Formula  Symmetry  Case  Functional  Result
Cs2(SH)(SeH)  P42/m  -  r2SCAN+rVV10  ΔEf -0.9 eV atom⁻¹
Ti4NbOs  C2/m  -  r2SCAN  V/N 16 A^3/atom
Ag2MgGeS4  I-4  (101) slab  r2SCAN+rVV10  surface energy per unit area 0.6 J/m2
Mg3Mo2F12  P-421m  -  HSE06  computed minimum direct band gap 3.91 eV
GdAl23Si6O48  Pm  -  r2SCAN  V/N 10 A^3/atom
ordered W0.5Mo0.5Te2  Pmc21  -  vdW-DF-cx  magnetic moment 0.0 μB per atom
ScHf5Pd16Si7  Pmm2  -  r2SCAN  G 74 GPa; E-modulus 198 GPa
PtAlSi  F-43m  -  PBEsol  magnetic moment 0.0 μB per atom
Pb3Ir2Te3  R-3  -  HSE06  computed minimum direct band gap 0.52 eV; computed energy gap including spin-orbit interaction 0.56 eV
LaSc3Se6  P21/m  (20-1) slab  r2SCAN  surface energy per unit area 0.5 J/m2
NaBi3O8  Cmmm  -  HSE06 with spin-orbit coupling  computed Eg 0.6 eV
Sc2ZnS  Cmcm  -  r2SCAN  V/N 18 A^3/atom
Cu3Ge (tricopper germanide)  Pm-3m  -  r2SCAN  bulk modulus B0 143 GPa
Ba4SiTe2  I-42d  -  HSE06  computed Eg 1.0 eV
Sc2InGa2  P4/mbm  -  r2SCAN  mean E_vac for a set of vacancies 1.43 eV
CaPoO3  R3c  -  HSE06  computed minimum direct band gap 4.07 eV